Formula & Space group & System & Theory & Remark & Result \\
\hline
Hf₂WMoN₄ & C2/m, monoclinic & external pressure of 4.5 GPa & GGA-PBEsol & - & computed band gap 0.00 eV \\
NiAlF₅ & C2/m, monoclinic & (001) biaxial strain, ε = +0.8% & PBEsol+U & - & volume 11.6 A^3/atom \\
LiHFePO5 & P-1 & no spin & mBJ & doubtful: so small a gap may close between the k-points & computed band gap 0.07 eV \\
Li2IrCd & F-43m & - & PET-OMAD-S (machine-learned potential) & - & enthalpy of formation -0.04 eV/atom \\